Calculated properties

| Compound | Space group | Case | Theory | Work function φ [eV] |
|---|---|---|---|---|
| Pd7In | #139 | (1 0 0)-oriented surface, 5.9 Å thick | PBEsol | 5.02 |